crystal & system & functional & remark & result \\
\hline
*SiHF → *SiF + *H over Mo(321) & - & harmonic transition-state theory on RPBE//rev-vdW-DF2 & - & base-10 logarithm of the forward reaction rate constant in s⁻¹ at 200 °C 13.0; base-10 logarithm of the forward reaction rate constant in s⁻¹ at 300 °C 13.1; base-10 logarithm of the forward reaction rate constant in s⁻¹ at 400 °C 13.1; common logarithm of the rate constant of the back reaction in s⁻¹ per site, at 300 °C and unit coverages 8.4 \\
reaction Ru(chd)(CO)3* → Ru(cyclo[CH2CHCHCHCHCH])(CO)3* + H* on Ru(0001) precovered with 10.1 O per nm² & 1.59 nm² cell, chd: 1,3-cyclohexadiene & harmonic transition-state theory on RPBE//rev-vdW-DF2 & the reactant is unbound in this method, so this means little & base-10 logarithm of the forward reaction rate constant in s⁻¹ at 200 °C 13.0; base-10 logarithm of the forward reaction rate constant in s⁻¹ at 300 °C 13.1; base-10 logarithm of the forward reaction rate constant in s⁻¹ at 400 °C 13.1 \\
the reaction CH3C(CH3)OH* → CH3C(CH3)O* + H* on Rh(111) & - & harmonic transition-state theory on r2SCAN+rVV10//rev-vdW-DF2 & the same calculation in rev-vdW-DF2 missed its lab check on barriers; the slab's lower magnetic state isn't used & base-10 logarithm of the forward reaction rate constant in s⁻¹ at 200 °C 6.8; base-10 logarithm of the forward reaction rate constant in s⁻¹ at 300 °C 7.9; base-10 logarithm of the forward reaction rate constant in s⁻¹ at 400 °C 8.7; common logarithm of the rate constant of the back reaction in s⁻¹ per site, at 300 °C and unit coverages 3.7 \\
decomposition of surface-bound SiN to N* and Si* on Si-terminated CoSi2 (111) & - & harmonic transition-state theory on optB88-vdW//rev-vdW-DF2 & the same calculation in rev-vdW-DF2 missed its lab check on barriers; the surface itself rearranges & base-10 logarithm of the forward reaction rate constant in s⁻¹ at 200 °C -0.9; base-10 logarithm of the forward reaction rate constant in s⁻¹ at 300 °C 1.4; base-10 logarithm of the forward reaction rate constant in s⁻¹ at 400 °C 3.1; common logarithm of the rate constant of the back reaction in s⁻¹ per site, at 300 °C and unit coverages 9.6 \\